DFT results

| compound | symmetry | system | theory | remark | bulk elastic modulus [GPa] |
|---|---|---|---|---|---|
| Ta2NbMo3 | I4/mmm | I4/mmm ordering, 67% unlike pairs | PET-OMat-S (machine-learned potential) | - | 219 |
| Cr3Co4Sn2 | P-3m1 | - | PET-OMat-S (machine-learned potential) | not the ground state | 159 |
| Ba3Fe2GeO9 | P-3m1 | - | SevenNet-l3i5 (machine-learned potential) | - | 118 |
| HfZr3P4 | P-3m1 | P-3m1 ordering, 20% unlike pairs | PET-OMAD-S (machine-learned potential) | - | 139 |
| Ca4As2ClI | R-3m | - | PET-OMat-S+D3(BJ) (machine-learned potential) | - | 35 |
| Na2CdSnCl6 | R3 | - | DFT-PBEsol | - | 29 |
| NbRu2Zn | Fm-3m | - | DFT-r2SCAN | - | 233 |
| CrRu5Si4 | P4/mmm | - | DFT-r2SCAN | not the ground state | 263 |
| HfZrCoSi2 | I-4m2 | - | MACE-MPA-0 (machine-learned potential) | - | 160 |
| TaW2Mo8 | C2/m | - | SevenNet-l3i5 (machine-learned potential) | - | 272 |
| Ba3SnO4 | Pmm2 | - | DFT-r2SCAN | - | 71 |
| K2BiRuO6 | Fm-3m | - | DFT-PBEsol | doubtful: two programs disagree under PBEsol | 107 |